First-principles data

| Formula | Space group | System | Functional | Remark | Result |
|---|---|---|---|---|---|
| HfZrO4 | Cmmm | substitutional Ag on the Zr site | DFT-HSE06 | less sure for a partly filled d or f shell; a charge may not be stable; the host's gap may be too narrow | (0/+) thermodynamic transition level above the valence band edge 0.78 eV; (0/+) thermodynamic transition level below the conduction band edge 4.58 eV; (-/0) thermodynamic transition level above the valence band edge 0.99 eV; (-/0) thermodynamic transition level below the conduction band edge 4.37 eV |
| 4H-SiC | P63mc | As-vacancy pair (As_Si–V_Si), charge-state-specific ground-state geometry | DFT-r2SCAN | the spin is unsure; not checked against measurements | (2-/-) thermodynamic transition level above the valence band edge 1.99 eV; pressure coefficient of ε(-1/-2) − EV 6 meV/GPa; pressure dependence of the (-1/-2) level depth below EC, d(EC − ET)/dP -3 meV/GPa |
| anosovite-type Ta3N5 | - | substitutional Sc on the Ta site, Wyckoff position 4c, coordinated by 6 N at an average distance of 2.08 Å | DFT-HSE06 | less sure for a partly filled d or f shell | (2+/3+) thermodynamic transition level above the valence band edge 0.77 eV; (2+/3+) thermodynamic transition level below the conduction band edge 1.50 eV; (2-/2+) thermodynamic transition level above the valence band edge 0.95 eV; (2-/2+) thermodynamic transition level below the conduction band edge 1.32 eV |
| diamond-cubic Ge | Fd-3m | Pd on a lattice site, spin magnetic moments of 1 and 0 μB in charge states -1 and -2, respectively | DFT-HSE06 | the spin is unsure | (2-/-) thermodynamic transition level above the valence band edge 0.66 eV; (2-/-) thermodynamic transition level below the conduction band edge 0.14 eV |
| cubic Y2O3 | Ia-3 | interstitial Ni | r2SCAN with HSE06 band edges | a lower state may be missing; less sure for a partly filled d or f shell; a charge may not be stable; the carriers may be the host's own; the host's gap may be too narrow | (2-/-) thermodynamic transition level above the valence band edge 5.54 eV; (2-/-) thermodynamic transition level below the conduction band edge 0.11 eV |
| Ga interstitial in a-Ga2O3 | - | averaged over cells with only the lowest-energy site of each counted | DD-PBE0 on r2SCAN geometries | not checked against measurements; a learned potential made the glass; charge or spin leaves the guest in some cells; an electronic state is unsure; a charge between them is left out, as it didn't stay on the guest | (+/3+) thermodynamic transition level above the valence band edge 3.80 eV |
| bixbyite In2O3 | Ia-3 | substitutional Te on the O site, total magnetization (μB): 0 for q = +6, 1 for q = +5, metastable minimum for q = +6 | DFT-HSE06 | it has rearranged away from the named sites; a lower state was found; one charge is never the lowest (negative U); an unsure charge correction | (5+/6+) thermodynamic transition level above the valence band edge 1.37 eV; (5+/6+) thermodynamic transition level below the conduction band edge 1.23 eV |
| Al7BN8 | Cm | substitutional Ag on the Al site, atomically ordered alloy, substitution at the 4b Wyckoff site, 4 neighbouring N atoms, average site–N distance 1.90 Å | DD-RSH-CAM | less sure for a partly filled d or f shell; a charge may not be stable; the carriers may be the host's own | (4-/2-) thermodynamic transition level above the valence band edge 5.86 eV; (4-/2-) thermodynamic transition level below the conduction band edge 0.03 eV |
| Y on W's site beside an adatom of H in free-standing monolayer 2H-WS2 | - | - | DFT-HSE06 | the same atoms are lower as another defect; a charge is only barely stable; such values missed their lab check | (0/+) thermodynamic transition level above the valence band edge 0.04 eV; (0/+) thermodynamic transition level below the conduction band edge 2.32 eV; vacuum-referenced (+1/0) charge transition level -6.07 eV |
| α-Al2O3 | R-3c | interstitial Fe, in its lowest form at each charge | DFT-HSE06 | the spin is unsure; not checked against measurements | (+/2+) thermodynamic transition level above the valence band edge 4.67 eV; pressure coefficient of ε(+2/+1) − EV 11 meV/GPa; pressure dependence of the (+2/+1) level depth below EC, d(EC − ET)/dP 40 meV/GPa |
| stibnite Sb2S3 | Pnma | Ba on Sb's site, on the 4c site with 6 S neighbours at a mean 2.84 Å | DFT-HSE06 | not checked against measurements | (-/+) thermodynamic transition level above the valence band edge 0.49 eV; (-/+) thermodynamic transition level below the conduction band edge 1.35 eV |
| Si2CN4 | Aea2 | interstitial P | G0W0 from r2SCAN + r2SCAN relaxation energies | a lower state may be missing; an unsure finite-size correction; a charge may not be stable; the host's gap may be too narrow; not converged with the cell's size; not checked against measurements | (2+/3+) thermodynamic transition level above the valence band edge 1.41 eV; (+/2+) thermodynamic transition level above the valence band edge 1.13 eV |
| MgZn3Se4 | P-43m | substitutional Sr on the Mg site, ordered phase of the alloy | DD-RSH-CAM | - | (0/2+) thermodynamic transition level above the valence band edge 0.31 eV; (0/2+) thermodynamic transition level below the conduction band edge 3.06 eV |
| BiSbTe3 | P2/m | interstitial Ta atom, ordered phase of the alloy | r2SCAN+rVV10 with HSE06 band edges | an unsure finite-size correction; a lower state may be missing; spin-orbit coupling matters here, and is left out; less sure for a partly filled d or f shell; a charge may not be stable; this method missed its lab check | (3+/5+) thermodynamic transition level above the valence band edge 0.15 eV; (3+/5+) thermodynamic transition level below the conduction band edge 0.45 eV; (2+/3+) thermodynamic transition level above the valence band edge 0.35 eV; (2+/3+) thermodynamic transition level below the conduction band edge 0.25 eV; (+/2+) thermodynamic transition level above the valence band edge 0.40 eV; (+/2+) thermodynamic transition level below the conduction band edge 0.20 eV |
| 2H-AlN | - | substitutional W on the Al site, spin magnetic moments of 0 and 1 μB in charge states +3 and +2, respectively | DFT-HSE06 | - | (2+/3+) thermodynamic transition level above the valence band edge 1.64 eV; (2+/3+) thermodynamic transition level below the conduction band edge 3.95 eV |
| Ge4SeS3 | P-1 | substitutional O on the S site, ordered alloy, Wyckoff position 2i, coordinated by 3 Ge at an average distance of 2.43 Å | DFT-HSE06 | a charge may not be stable | (2-/0) thermodynamic transition level above the valence band edge 1.53 eV; (2-/0) thermodynamic transition level below the conduction band edge 0.10 eV |
| Ru interstitial in a-WO3 | - | averaged over cells with only the lowest-energy site of each counted | DFT-r2SCAN | not checked against measurements; a learned potential made the glass; charge or spin leaves the guest in some cells | (+/2+) thermodynamic transition level above the valence band edge 2.42 eV |
| monoclinic HfO2 | P21/c | S-vacancy pair (S_O–V_O), 3-fold Hf-coordinated O site (mean distance 2.08 Å) and 3-fold Hf-coordinated O site (mean distance 2.08 Å), total magnetic moment 0 μB for q = +2 and 1 μB for q = +1, metastable configuration for q = +1 | DFT-HSE06 | it has rearranged away from the named sites | (+/2+) thermodynamic transition level above the valence band edge 4.35 eV; (+/2+) thermodynamic transition level below the conduction band edge 1.37 eV |
| alpha-quartz SiO2 | P3221 | vacancy of Si next to interstitial H, net spin 1 μB at charge -2 and 0 μB at charge -3, in a metastable form at charge -2 | DFT-r2SCAN | one charge is never the lowest (negative U); an unsure charge correction; this method missed its lab check | (3-/2-) thermodynamic transition level above the valence band edge 3.32 eV; (3-/2-) thermodynamic transition level below the conduction band edge 3.29 eV |
| luzonite Ga3AlAs4 | - | substitutional Pt on the Al site, ordered phase of the alloy | DFT-HSE06 | spin-orbit coupling matters here, and is left out; less sure for a partly filled d or f shell; a lower state may be missing | (0/+) thermodynamic transition level above the valence band edge 0.39 eV; (0/+) thermodynamic transition level below the conduction band edge 1.28 eV; (-/0) thermodynamic transition level above the valence band edge 0.80 eV; (-/0) thermodynamic transition level below the conduction band edge 0.88 eV; (2-/-) thermodynamic transition level above the valence band edge 1.34 eV; (2-/-) thermodynamic transition level below the conduction band edge 0.33 eV |
| Zn_Sn + V_S complex in suspended monolayer 1T-SnS2 | - | - | r2SCAN+rVV10 + spin-orbit coupling | such values missed their lab check | (-/0) thermodynamic transition level above the valence band edge 2.18 eV; (-/0) thermodynamic transition level below the conduction band edge -0.23 eV; vacuum-referenced (0/-1) charge transition level -4.93 eV; (2-/-) thermodynamic transition level above the valence band edge 2.59 eV; (2-/-) thermodynamic transition level below the conduction band edge -0.64 eV; vacuum-referenced (-1/-2) charge transition level -4.52 eV |
| MgO | Fm-3m | Ti on Mg's site next to interstitial H, in its lowest form at each charge | DFT-r2SCAN | not checked against measurements | (-/0) thermodynamic transition level above the valence band edge 4.88 eV; pressure coefficient of ε(0/-1) − EV 29 meV/GPa; pressure dependence of the (0/-1) level depth below EC, d(EC − ET)/dP 32 meV/GPa |
| Pb2ZrTiO6 | R3m | substitutional Rh on the Pb site, Wyckoff 3a site, 9-fold coordinated by O, mean neighbour distance 2.77 Å | r2SCAN with HSE06 band edges | less sure for a partly filled d or f shell; a charge may not be stable; the host's gap is unsure | (0/+) thermodynamic transition level above the valence band edge 1.50 eV; (0/+) thermodynamic transition level below the conduction band edge 2.38 eV; (-/0) thermodynamic transition level above the valence band edge 1.73 eV; (-/0) thermodynamic transition level below the conduction band edge 2.15 eV |
| antiferrodistortive SrTiO3 | - | substitutional Re on the Ti site, spin magnetic moments of 1 and 2 μB in charge states +2 and +1, respectively | DFT-HSE06 | depends on the cell's size; may include a distortion of the host itself | (+/2+) thermodynamic transition level above the valence band edge 2.33 eV; (+/2+) thermodynamic transition level below the conduction band edge 1.02 eV |
| InAl3P4 | P-43m | interstitial Cu atom, ordered phase of the alloy | r2SCAN with HSE06 band edges + a hydrogenic model with r2SCAN's band mass | a lower state may be missing; less sure for a partly filled d or f shell; the host's gap may be too narrow | (0/+) thermodynamic transition level above the valence band edge 2.32 eV; (0/+) thermodynamic transition level below the conduction band edge 0.08 eV |
| rutile SnO2 | - | substitutional Ca on the Sn site, spin magnetic moments of 3 and 2 μB in charge states +1 and 0, respectively | HISS | the spin is unsure; this method missed its lab check | (0/+) thermodynamic transition level above the valence band edge 0.92 eV; (0/+) thermodynamic transition level below the conduction band edge 3.13 eV |
| Co_Hf in free-standing monolayer 1T-HfSe2 | - | - | rev-vdW-DF2 | depends on the cell's size; a carrier spreads over the cell; such values missed their lab check | (-/0) thermodynamic transition level above the valence band edge 0.18 eV; (-/0) thermodynamic transition level below the conduction band edge 0.39 eV; vacuum-referenced (0/-1) charge transition level -5.51 eV |
| (CO)_S defect in isolated 1L 1T-HfS2 | - | - | r2SCAN+rVV10 + spin-orbit coupling | such values missed their lab check | (2-/-) thermodynamic transition level above the valence band edge 1.29 eV; (2-/-) thermodynamic transition level below the conduction band edge 0.27 eV; vacuum-referenced (-1/-2) charge transition level -5.35 eV |
| rhombohedral LaAlO3 | R-3c | substitutional Sn on the Al site, charge-state-specific ground-state geometry | DD-r2SCAN | not checked against measurements | (-/+) thermodynamic transition level above the valence band edge 5.98 eV |
| As2Se3 | C2/m | substitutional Nb on the As site, at the 4i position with 6 Se nearest neighbours at 2.68 Å on average | r2SCAN+rVV10 with HSE06 band edges | less sure for a partly filled d or f shell; a charge may not be stable; this method missed its lab check | (2-/-) thermodynamic transition level above the valence band edge 0.87 eV; (2-/-) thermodynamic transition level below the conduction band edge 0.19 eV |
| α-AlF3 | R-3c | Bi on Al's site | G0W0 from r2SCAN + r2SCAN relaxation energies | spin-orbit coupling matters here, and is left out; a charge may not be stable; the host's gap may be too narrow; not converged with the cell's size; not checked against measurements | (-/0) thermodynamic transition level above the valence band edge 11.24 eV |
| Cu2O | Pn-3m | interstitial H atom, total magnetization (μB): 1 for q = 0, 0 for q = -1, metastable minimum for q = -1 | HISS | this method missed its lab check | (-/0) thermodynamic transition level above the valence band edge 1.99 eV; (-/0) thermodynamic transition level below the conduction band edge 0.86 eV |